Calculated properties

At the DFT (r2SCAN) level, VRuPt2 (#123) shows an unscreened Drude ħω_p of 5.93 eV, an unscreened plasma energy (minimum over polarisation directions) of 5.86 eV, a fraction of incident sunlight absorbed by an opaque specimen of 33 %, a T_lum (film thickness 10 nm) of 8 %, a spectral width of the hyperbolic regime of 0.00 eV and an avg. Im ε_inter for λ from 800 to 2500 nm of 41.
According to r2SCAN+U, Fe9Ti7O24 (P1) has a second-order elastic constant C24 of -8.4 GPa, a second-order elastic constant C25 of -3.5 GPa, a second-order elastic constant C26 of 13.5 GPa, a second-order elastic constant C34 of -24.6 GPa, a second-order elastic constant C35 of 8.3 GPa and a second-order elastic constant C36 of 2.5 GPa.
According to r2SCAN+U, TlMn2SnO6 (#1) has an EFG tensor eigenvalue Vzz for Tl of 18.1 ×10²¹ V/m², a η of the EFG at Tl of 0.07, an EFG tensor eigenvalue Vzz for Sn of 6.33 ×10²¹ V/m² and a η of the EFG at Sn of 0.31.
According to DFT (r2SCAN), Zr2BiP (#194) has a mean Bader atomic volume of zirconium of 15.1 Å³, a mean Bader atomic volume of bismuth of 33.4 Å³ and a mean Bader atomic volume of phosphorus of 24.4 Å³.
At the r2SCAN shifted to the HSE06 gap level, PbUV2O9 (#14) shows a photon energy at which the direct absorption coefficient reaches 1 μm⁻¹ of 4.04 eV, a computed offset of the absorption onset above the band gap of 0.09 eV, a photon energy at which the direct absorption coefficient reaches 10 μm⁻¹ of 4.33 eV, an α at 589 nm (direct transitions only) of 0.00 per μm and an ideal PCE at 0.5 μm absorber thickness (direct transitions only) of 0.0 %.
At the DFT (r2SCAN) level, LaRhIrGe2 (#129) shows a mean Bader atomic volume of lanthanum of 20.4 Å³, a mean Bader atomic volume of rhodium of 19.5 Å³, a mean Bader atomic volume of iridium of 22.9 Å³ and a mean Bader atomic volume of germanium of 15.4 Å³.
According to DFT (r2SCAN), La3Ag3Ga2 (Cmcm) has an unscreened Drude ħω_p of 2.46 eV, an unscreened plasma energy (minimum over polarisation directions) of 2.18 eV, a lowest plasmon energy of 11.63 eV, a plasmonic FOM (−Re ε/Im ε) at 633 nm of 0.32, a fraction of incident sunlight absorbed by an opaque specimen of 40 % and a T_lum (film thickness 10 nm) of 31 %.
According to r2SCAN+rVV10, Sr3PtP2 (#62) has an electron density-of-states effective mass of 1.2 m_e, an effective conduction band density of states (300 K) of 3.1e+19 per cm³, an energy distance from the lowest conduction band to the next of 0.00 eV, a mh* of 0.55 m_e, a hole density-of-states effective mass of 1.9 m_e and an effective density of states at the valence band edge at 300 K of 6.8e+19 per cm³.
At the DFT (r2SCAN) level, CrTi2S4 (#12) shows an E_form of -1.4 eV/atom.
According to r2SCAN shifted to the HSE06 gap, BiMgGa2O6 (#15) has a computed offset of the absorption onset above the band gap of 0.20 eV, a photon energy at which the direct absorption coefficient reaches 10 μm⁻¹ of 1.19 eV, an α at 589 nm (direct transitions only) of 1.9 per μm and an ideal PCE at 0.5 μm absorber thickness (direct transitions only) of 17.9 %.
According to DFT (r2SCAN), Ti2W4Al3C3 (#15) has a W–C nearest-neighbor distance of 2.09 Å, a Ti–C nearest-neighbor distance of 2.12 Å and a W–Al nearest-neighbor distance of 2.78 Å.
At the r2SCAN+rVV10 level, CsMgSbS3 (#11) shows an energy separation between the two highest valence bands of 0.01 eV.
At the DFT (r2SCAN) level, Y5Ir4In (P4/mmm) shows an ε2^inter(0.5 eV) of 90, an ε2^inter(0.75 eV) of 73, an ε2^inter(1 eV) of 37, an ε2^inter(1.25 eV) of 28, an ε2^inter(1.5 eV) of 19 and an ε2^inter(2 eV) of 11.
At the r2SCAN+rVV10 shifted to the HSE06 gap level, C6H14O5 (#4) shows a zero-frequency electronic refractive index of 1.56, an ε∞ of 2.43, an index of refraction at 589 nm of 1.57, a long-wavelength Δn of 0.020, a birefringence value (Δn) at λ = 589 nm of 0.020 and an Abbe number of 80.
At the DFT (r2SCAN) level, AuSnAs2 (#12) shows a cell volume per atom of 23 Å³/atom.
At the DFT (r2SCAN) level, BaCu4TiO(PO4)4 (#129) shows a computed band gap Eg of 1.8 eV.
According to r2SCAN+U, Mg3Cr2O8 (#20) has a Cr–O nearest-neighbor distance of 1.68 Å and a Mg–O nearest-neighbor distance of 2.01 Å.
According to r2SCAN+rVV10, NaSn5Br12 (#12) has a cell volume per atom of 33 Å³/atom.
At the r2SCAN+rVV10 level, AgS2Cl (C2/m) shows an EFG tensor eigenvalue Vzz for Cl of 8.26 ×10²¹ V/m², a η of the EFG at Cl of 0.47, a Cl NQCC (absolute value) of 16.3 MHz and a highest zero-field quadrupole resonance frequency of the Cl nuclei of 8.45 MHz.
At the DFT (r2SCAN) level, Cr4InGeN2 (#187) shows an ε2^inter(0.5 eV) of 22, an ε2^inter(0.75 eV) of 49, an ε2^inter(1 eV) of 37, an ε2^inter(1.25 eV) of 24, an ε2^inter(1.5 eV) of 23 and an ε2^inter(2 eV) of 20.
At the r2SCAN+U level, NiFeV4O12 (#5) shows a bulk modulus of 67 GPa.
According to DFT (r2SCAN), Zr2Co (#63) has an unscreened plasma frequency of 3.82 eV, a vF,rms of 3.53 ×10⁵ m/s, a bulk resistivity × electron mean free path of 12.9 ×10⁻¹⁶ Ω m², a lowest Drude plasma frequency of 3.17 eV, a largest principal value of ωp of 4.66 eV and a resistivity–mean free path product along the best axis of 8.76 ×10⁻¹⁶ Ω m².
At the r2SCAN+rVV10 level, InBr2Cl (#5) shows a bulk modulus of 16 GPa.
According to DFT (r2SCAN), CuAl (#62) has an unscreened Drude ħω_p of 6.95 eV, an unscreened plasma energy (minimum over polarisation directions) of 6.76 eV, a lowest plasmon energy of 17.04 eV, a plasmonic FOM (−Re ε/Im ε) at 633 nm of 0.15, a fraction of incident sunlight absorbed by an opaque specimen of 32 % and a T_lum (film thickness 10 nm) of 15 %.
According to DFT (r2SCAN), Zr3Ir2PdZn2Al (#38) has an E_form of -0.8 eV/atom.
According to DFT (r2SCAN), Mg2ZnSb2 (Ibam) has a N(EF) with SOC of 0.11 per eV per atom.
According to r2SCAN+rVV10, KGdTe4 (#125) has a hole effective mass in the ab plane of 0.31 m_e and an effective mass of holes in the c direction of 20 m_e.
According to r2SCAN+rVV10, La6PtSe3S2 (#12) has an unscreened plasma frequency of 2.37 eV, a vF,rms of 3.44 ×10⁵ m/s, a bulk resistivity × electron mean free path of 32.3 ×10⁻¹⁶ Ω m², a lowest Drude plasma frequency of 1.56 eV, a largest principal value of ωp of 2.90 eV and a resistivity–mean free path product along the best axis of 22.9 ×10⁻¹⁶ Ω m².
At the DFT (r2SCAN) level, CeRhTe (#216) shows an E_VBM − E_VBM(opposite spin) of 0.57 eV and an opposite-spin conduction band edge above the CBM of 0.01 eV.
According to DFT (r2SCAN), MoCrB2 (#109) has a largest spin magnetic moment in an atom-centered sphere of 1.08 Bohr magnetons.
At the DFT (r2SCAN) level, Pd7Cu3 (#12) shows a second-order elastic constant C11 of 256 GPa, a second-order elastic constant C12 of 163 GPa, a second-order elastic constant C13 of 113 GPa, a second-order elastic constant C22 of 217 GPa, a second-order elastic constant C23 of 159 GPa and a second-order elastic constant C33 of 265 GPa.
According to DFT (r2SCAN), Hf2Ga5 (#127) has a cell volume per atom of 18 Å³/atom.